DFT results

When the reaction N (adatom) + As (top layer) → N (top layer) + As (adatom) (an adatom's exchange into the top layer) on clean GaAs(110) (1.35 nm² cell) is calculated with RPBE//r2SCAN+rVV10 (remark: not checked against measurements), the activation barrier (from an intermediate) is 1.17 eV and the reverse barrier is 1.33 eV.
We ran rev-vdW-DF2//r2SCAN+rVV10 on the reaction Cl* + Si2H6 → SiH3* + SiH3Cl on silicon (100) surface, 2×1 dimer reconstruction, with one chlorine atom on each dimer atom (lateral cell area: 1.18 nm²) (remark: r2SCAN+rVV10 missed its lab check on barriers; a higher saddle may lie on the way; a lower, reacted state exists; the saddle covers only part of the step) and found that its activation barrier (from the adsorbed state) is 2.26 eV.
We ran HSE06-D3(BJ)//r2SCAN+rVV10 on the etch step CF4(g) → CF2 (on 1 O) + 2 F (each on 1 Al) (CF4 breaking its C-F bond) on bare α-Al2O3(0001) (1.37 nm² cell) (remark: not checked against measurements) and found that its activation barrier (from the adsorbed state) is 1.90 eV, its transition-state energy (relative to the separated reactants) is 1.56 eV, its reverse barrier is 3.79 eV and its overall barrier (largest rise from any state to a later one) is 1.90 eV.
When the reaction Si2H6(g) → Si2H5* + H* (dissociative adsorption) at the two atoms of one dimer (bare Ge and bare Ge) on otherwise H-terminated Si(001)-(2×1) (2.36 nm² slab cell) is calculated with r2SCAN+rVV10 (remark: this method missed its lab check on barriers), the activation barrier (from the adsorbed state) is 0.40 eV, the transition-state energy (relative to the separated reactants) is -0.03 eV, the reverse barrier is 1.87 eV and the overall barrier (largest rise from any state to a later one) is 0.40 eV.
We ran HSE06-D3(BJ)//r2SCAN+rVV10 on the reaction Ru(EtCp)2 → Ru(EtCp)* + EtCp* (Ru(EtCp)2 = bis(ethylcyclopentadienyl)ruthenium) on amorphous Ta2O5 with 4.7 OH per nm² (1.27 nm² cell) (remark: r2SCAN+rVV10 missed its lab check on barriers; a lower path may exist; one patch of a glass that a learned potential made; the slab has a lower form) and found that its activation barrier (from the adsorbed state) is 3.22 eV and its transition-state energy (relative to the separated reactants) is 1.59 eV.
When the etch step (*O)3Si(CH3) + HF(g) + NH3(g) → (*O)3SiF + CH4(g) + NH3(g) (HF replacing CH3, with NH3 as the proton's relay) on a-SiO2 surface at a coverage of 4.1 Si-CH3 nm⁻² (initial d(Si-O) = 1.61, 1.64, 1.66 Å and d(Si-C) = 1.84 Å at the reacting Si, 1.84 Å bond broken, cell area 1.45 nm²) is calculated with r2SCAN+rVV10 (remark: this method missed its lab check on barriers; a higher saddle may lie on the way; may include the release of crowding strain; one patch of a glass that a learned potential made; one site of one small amorphous model; the saddle covers only a later part of the step), the activation barrier (from the adsorbed state) is 1.65 eV and the transition-state energy (relative to the separated reactants) is 0.49 eV.
When the reaction O-H* + HfCpCl3 → O-HfCl3* + CpH (HfCpCl3 = trichloro(cyclopentadienyl)hafnium) on amorphous TiO2 film surface with an areal OH density of 4.1/nm² (lateral cell area: 1.46 nm²) is calculated with rev-vdW-DF2//r2SCAN+rVV10 (remark: r2SCAN+rVV10 missed its lab check on barriers; one patch of a glass that a learned potential made), the activation barrier (from the adsorbed state) is 1.00 eV and the transition-state energy (relative to the separated reactants) is -0.45 eV.
We ran r2SCAN+rVV10 on the etch step CH3F(g) → CH3 (on 1 O) + F (on 1 Hf) (CH3F breaking its C-F bond) on bare monoclinic HfO2(-111) (1.31 nm² cell) (remark: not checked against measurements) and found that its activation barrier (from the adsorbed state) is 1.44 eV, its transition-state energy (relative to the separated reactants) is 0.64 eV and its reverse barrier is 2.71 eV.
We ran rev-vdW-DF2//r2SCAN+rVV10 on the reaction PhSH → SH* + C6H5* (PhSH = benzenethiol) on bare TiN(100) (1.16 nm² cell) (remark: r2SCAN+rVV10 missed its lab check on barriers) and found that its activation barrier (from the adsorbed state) is 0.79 eV and its transition-state energy (relative to the separated reactants) is -0.24 eV.
When the reaction Ti-O + H2O → Ti-OH + H-O of one molecule with one Ti-O bond in amorphous phase of SrTiO3 (at the bond site of the lowest-energy saddle point identified) is calculated with PBE0-D3(BJ) on r2SCAN+rVV10 geometries (remark: barely checked against measurements; a learned potential made the glass; probably about 0.2 eV too low, to judge by coupled cluster on molecules; the search is unsure in glasses with a metal; the molecule may have easier ways to react; the attacked bond doesn't fully break; a higher saddle may lie on the way; includes the molecule's move from another atom, where it may react more easily), the activation barrier (from the molecule's lowest state beside the bond) is 0.27 eV.
We ran ωB97M-V//r2SCAN+rVV10 on the reaction N-H* + IMe → N* and (IMe·H)* (IMe = 1,3-dimethylimidazol-2-ylidene) on NH2/NH-terminated amorphous Si3N4 (4.3 NH2/nm², 4.3 NH/nm²) (lateral cell area: 1.16 nm²) (remark: r2SCAN+rVV10 missed its lab check on barriers; its edge-sharing tetrahedra may be unusually reactive; one patch of a glass that a learned potential made; the slab has a lower form) and found that its activation barrier (from the adsorbed state) is 0.63 eV and its transition-state energy (relative to the separated reactants) is -0.38 eV.
When the reaction Hhfac → C5HF6O2* + H* (by C-H scission; Hhfac = hexafluoroacetylacetone (enol)) on Ru(0001) (clean surface) (lateral cell area: 1.01 nm²) is calculated with rev-vdW-DF2//r2SCAN+rVV10 (remark: r2SCAN+rVV10 missed its lab check on barriers), the activation barrier (from the adsorbed state) is 0.69 eV and the transition-state energy (relative to the separated reactants) is -1.52 eV.